First-principles data

According to HSE06 hybrid DFT, a neutral tantalum-site vacancy (VTa) (next to 2 Mo and 6 W) in Ta6W5Mo in Immm (24-atom cell) has an average DOS within approximately ±0.4 eV of the Fermi level of 0.695 states/eV per atom.

According to DFT-LDA, a sulfur atom occupying an oxygen lattice site (SO) in Y2BiO2 in I4/mmm (1 in 10) (remark: doubtful: it includes the strain energy of another functional's geometry) has a substitution energy of 5.22 eV.

At the r2SCAN meta-GGA level, a gallium atom occupying a tin lattice site (GaSn) in SnSi3 in C2/m (12.5% Ga) shows a length of lattice vector a of 15.09 Å, a unit-cell parameter b of 3.913 Å, a length of lattice vector c of 6.992 Å, an average distance from the impurity site to the 4 nearest atoms of 2.466 Å and a per-atom volume change ΔV/V0 of -1.766 %.

At the r2SCAN+rVV10 level, the (100) InGa4As5 surface in I-4m2 (8.1 Å film) shows a specific surface energy of 0.80 J/m².

According to DFT (PBEsol), BaCuSn3 in I4mm has an average volume per atom of 26.0 Å³/atom.

According to HISS, Ti3TaC in C2/m has an average DOS within approximately ±0.4 eV of the Fermi level of 0.607 states/eV per atom.

At the DFT (PBEsol) level, the (101) Hf4GeSi surface in P4/mcc (8.1 Å film) shows a work function φ of 3.60 eV.

At the MS-PBEl level, Hf substituting for La (site 1 of 2) in LaZnSn in P63/mmc (1 in 12) (remark: doubtful: it includes the strain energy of another functional's geometry) shows a substitution energy of 2.48 eV.

According to DFT (PBEsol), a nickel atom occupying a platinum lattice site (NiPt) in Nb6PtAg in Pm-3 (1 in 4) has a substitution energy of 1.56 eV.

According to r2SCAN meta-GGA, Sb substituting for Cd in CdSiP2 in I-42d (1 in 8) has a length of lattice vector a of 5.796 Å, a length of lattice vector c of 10.24 Å, an average distance from the impurity site to the 4 nearest atoms of 2.686 Å and a per-atom volume change ΔV/V0 of 1.234 %.

According to HSE06 hybrid DFT, Cu substituting for Ru in RuO2 in Pa-3 (1 in 8) has an average DOS within approximately ±0.4 eV of the Fermi level of 0.350 states/eV per atom.

At the GFN1-xTB (tight binding) level, Zr2SeS in Imma (remark: doubtful: it relaxed to a cell whose proportions differ from the given one's by over 8%) shows an average volume per atom of 20.9 Å³/atom.

According to HSE06 hybrid DFT, a bismuth atom occupying a titanium lattice site (BiTi) in TiAl2 in I41/amd (1 in 8) has an average DOS within approximately ±0.4 eV of the Fermi level of 0.387 states/eV per atom.

At the PBEsol+D3(BJ) level, AgSCO3F3 in R-3 shows an electron band mass of 1.50 mₑ.

At the DFT (PBEsol) level, the (110) full-Heusler TiPd2Sn surface (9.0 Å film) shows an average DOS within approximately ±0.2 eV of the Fermi level of 0.902 states/eV per atom.

According to r2SCAN meta-GGA, a palladium atom occupying a platinum lattice site (PdPt) in half-Heusler YbPtBi (1 in 16) has a substitution energy of 0.28 eV.